| Compound | Space group | Case | lab value | Theory | Remark | ΔE_f [eV per atom] |
|---|---|---|---|---|---|---|
| Zn3Ge (zinc germanide) | Immm | - | - | BEEF-vdW | doubtful: it includes the strain energy of another functional's geometry | 0.16 |
| CoPdSi (cobalt palladium silicide) | P4/nmm | - | - | TPSS | doubtful: it includes the strain energy of another functional's geometry | -0.55 |
| MgLa3S (magnesium lanthanum sulfide) | Pmmm | - | - | DFT-r2SCAN | - | -0.86 |
| ordered BaGa0.5Al0.5 | R3m | - | - | DFT-r2SCAN | - | -0.38 |
| U2O2Cl5 | Cmmm | - | U2O2Cl5 (phase not stated): formation enthalpy = -2197.4 kJ/mol (single crystal, 298 K) | DFT-r2SCAN | - | -2.54 |
| VMo5N3 (vanadium molybdenum nitride) | P3m1 | - | - | DFT (LDA) | doubtful: it includes the strain energy of another functional's geometry | -0.77 |
| Fe-Ga-Al compound FeGaAl | I4mm | - | - | DFT (LDA) | - | -0.34 |
| AuSn2Sb3 | Cm | Cm order | - | PET-OMat-S (machine-learned potential) | - | 0.00 |
| ordered MnS0.25Se0.75 | Amm2 | - | - | DFT-PBEsol | not the ground state | -0.22 |
| MgSn2PbTe4 (magnesium tin lead telluride) | P2/m | - | - | DFT-PBEsol | - | -0.42 |
| Nb2SnTe6 (niobium tin telluride) | C2/m | - | - | MACE-MPA-0 (machine-learned potential) | doubtful: it includes the strain energy of another functional's geometry | -0.24 |
| NiKSbBr2Cl4 | C2 | - | - | DFT-HSE06 | - | -1.21 |
| Sc2Y2GaP5 | R-3m | - | - | DFT-HSE06 | doubtful: it includes the strain energy of another functional's geometry | -1.33 |
| RbLiPtF6 (rubidium lithium platinum fluoride) | P312 | - | - | DFT-r2SCAN | - | -2.34 |
| Ti3Ag3Au | Cmcm | Cmcm order with 56% unlike pairs | - | MACE-MPA-0 (machine-learned potential) | - | -0.10 |
| In8Sn3 | C2/m | - | - | DFT-r2SCAN | doubtful: the k-mesh, or the interpolation on it, may be too coarse | 0.06 |